DFT results

r2SCAN+U predicts that the chromium fluoride CrF3 [Pnma] has an electrons per atom (filled shells, Cr 3d) of 3.8, a band centre from the valence band top (filled shells, Cr 3d) of -2.04 eV, an electrons per atom (filled shells, F 2p) of 5.6 and a band centre from the valence band top (filled shells, F 2p) of -3.71 eV. r2SCAN predicts that alpha-Ga4GeO8 has an electrons per atom (filled shells, Ge 4p) of 0.9, a band centre from the valence band top (filled shells, Ge 4p) of -4.37 eV, an electrons per atom (filled shells, O 2p) of 4.9 and a band centre from the valence band top (filled shells, O 2p) of -2.57 eV. r2SCAN predicts that intermetallic Pd8Au3 [C2/m] has an electrons per atom (filled shells, Pd 4d) of 9.3, a band centre from the Fermi level (filled shells, Pd 4d) of -2.23 eV, an electrons per atom (filled shells, Au 5d) of 9.7 and a band centre from the Fermi level (filled shells, Au 5d) of -3.94 eV. r2SCAN gives intermetallic Ba12Ag6Ga [Im-3] an electrons per atom (filled shells, Ba 5p) of 6.0, a band centre from the Fermi level (filled shells, Ba 5p) of -14.50 eV, an electrons per atom (filled shells, Ag 4d) of 9.9, a band centre from the Fermi level (filled shells, Ag 4d) of -5.00 eV, an electrons per atom (filled shells, Ga 4s) of 1.8 and a band centre from the Fermi level (filled shells, Ga 4s) of -5.12 eV. r2SCAN gives the lead tin fluoride Pb2SnF8 [C2/m] an electrons per atom (filled shells, Pb 6s) of 1.9, a band centre from the valence band top (filled shells, Pb 6s) of -4.03 eV, an electrons per atom (filled shells, Pb 6p) of 0.6, a band centre from the valence band top (filled shells, Pb 6p) of -3.18 eV, an electrons per atom (filled shells, Sn 5s) of 0.5 and a band centre from the valence band top (filled shells, Sn 5s) of -6.87 eV. r2SCAN gives Sr3Ir7Ga2 [R-3m] an electrons per atom (filled shells, Ir 5d) of 8.2, a band centre from the Fermi level (filled shells, Ir 5d) of -2.57 eV, an electrons per atom (filled shells, Ga 4s) of 1.2, a band centre from the Fermi level (filled shells, Ga 4s) of -7.25 eV, an electrons per atom (filled shells, Ga 4p) of 2.2 and a band centre from the Fermi level (filled shells, Ga 4p) of -3.92 eV. r2SCAN gives intermetallic La2Au4Ga3Sn [P-4m2] an electrons per atom (filled shells, Ga 4s) of 1.3, a band centre from the Fermi level (filled shells, Ga 4s) of -6.48 eV, an electrons per atom (filled shells, Ga 4p) of 2.4, a band centre from the Fermi level (filled shells, Ga 4p) of -3.03 eV, an electrons per atom (filled shells, Sn 5s) of 1.4 and a band centre from the Fermi level (filled shells, Sn 5s) of -7.74 eV. r2SCAN+rVV10 predicts that the indium niobium telluride InNb4Te8 [Imm2] has an electrons per atom (filled shells, In 5s) of 1.1, a band centre from the valence band top (filled shells, In 5s) of -6.28 eV, an electrons per atom (filled shells, In 5p) of 1.8, an electrons per atom (filled shells, Nb 4d) of 4.2, a band centre from the valence band top (filled shells, Nb 4d) of -2.05 eV and an electrons per atom (filled shells, Te 5s) of 1.7. r2SCAN predicts that the lanthanum nickel phosphide La2NiP2 [P6_3/mmc] has an electrons per atom (filled shells, La 5d) of 2.0, an electrons per atom (filled shells, La 4f) of 0.2, a band centre from the Fermi level (filled shells, La 4f) of -1.75 eV, an electrons per atom (filled shells, Ni 3d) of 8.9, a band centre from the Fermi level (filled shells, Ni 3d) of -1.56 eV and an electrons per atom (filled shells, P 3p) of 3.9. r2SCAN+rVV10 predicts that the cobalt manganese telluride Co2MnTe6 [C2/m] has an electrons per atom (filled shells, Te 5p) of 4.2 and a band centre from the Fermi level (filled shells, Te 5p) of -3.12 eV. r2SCAN gives the lanthanum manganese silicide La2MnSi2 [C2/m] an electrons per atom (filled shells, La 5d) of 2.2, a band centre from the Fermi level (filled shells, La 5d) of -1.99 eV, an electrons per atom (filled shells, La 4f) of 0.2, a band centre from the Fermi level (filled shells, La 4f) of -1.48 eV, an electrons per atom (filled shells, Mn 3d) of 5.5 and a band centre from the Fermi level (filled shells, Mn 3d) of -3.13 eV. r2SCAN gives KCd(CO3)F [P-6c2] an electrons per atom (filled shells, O 2p) of 4.9, a band centre from the valence band top (filled shells, O 2p) of -2.97 eV, an electrons per atom (filled shells, F 2p) of 5.8 and a band centre from the valence band top (filled shells, F 2p) of -2.68 eV. r2SCAN+rVV10 gives Ra6Te5S [C2/m] an electrons per atom (filled shells, Te 5s) of 1.9, a band centre from the valence band top (filled shells, Te 5s) of -9.17 eV, an electrons per atom (filled shells, Te 5p) of 5.4, a band centre from the valence band top (filled shells, Te 5p) of -0.79 eV, an electrons per atom (filled shells, S 3p) of 5.5 and a band centre from the valence band top (filled shells, S 3p) of -1.15 eV. r2SCAN predicts that the barium oxide BaO2 [Cmce] has an electrons per atom (filled shells, Ba 5p) of 5.9, a band centre from the valence band top (filled shells, Ba 5p) of -11.46 eV, an electrons per atom (filled shells, O 2p) of 4.7 and a band centre from the valence band top (filled shells, O 2p) of -3.00 eV. r2SCAN predicts that the silver zirconium sulfide Ag2ZrS3 [C2/m] has an electrons per atom (filled shells, Ag 4d) of 9.8, a band centre from the valence band top (filled shells, Ag 4d) of -3.62 eV, an electrons per atom (filled shells, Zr 4d) of 2.6, an electrons per atom (filled shells, S 3p) of 4.8 and a band centre from the valence band top (filled shells, S 3p) of -2.94 eV. r2SCAN+U gives NiSnSbO6 [C2/c] an electrons per atom (filled shells, Sb 5s) of 0.7, a band centre from the valence band top (filled shells, Sb 5s) of -8.06 eV, an electrons per atom (filled shells, Sb 5p) of 1.0, a band centre from the valence band top (filled shells, Sb 5p) of -4.56 eV, an electrons per atom (filled shells, O 2p) of 5.0 and a band centre from the valence band top (filled shells, O 2p) of -2.65 eV.